Computed values

Task: estimate the r2SCAN result for V4GaSnC2 [#187].
Answer: occupied V d-band center -2.60 eV